First-principles data

Compound & Space group & System & Theory & Hole effective mass m_h* harmonically averaged over directions [m0] \\
\hline
InSiS3 & C2/m & two-dimensional structure, 1 monolayer & mTASK & 0.891 \\